First-principles data

formula & system & method & remark & result \\
\hline
gas-phase dissociative electron attachment e⁻ + SiMe(OMe)3 → Si(OMe)3⁻ + CH3 & - & CCSD(T)//ωB97X-D3(BJ) & not checked against measurements & E$_{th}$ (thermochemical, 0 K) 2.72 eV \\
[BiCl$_{4}$(H$_{2}$O)$_{2}$]⁻ dissolved in water & octahedral, singlet & B3LYP-D4/C-PCM with no outer waters & - & harmonic frequency of the highest-energy normal mode 3824 cm-1 \\
unmodified molybdenum (110) & ordered monolayer of the amine C12H27N (R-NH2 → RNH2*, R = dodecyl), 4.09 molecules per nm², 2 per cell & rev-vdW-DF2 & this kind of calculation missed its lab check; such tilts were far too large & mean chain tilt from the substrate normal 46 degrees \\
bare W(110) slab & Mo(CO)6 adsorbed on a full inhibitor layer of thiophene (bound by thiophene → C4H4S*; 2.7 per nm²), 1.48 nm² cell & optB88-vdW//r2SCAN+rVV10 & not checked against measurements & non-dissociative adsorption energy (negative if bound) -0.70 eV \\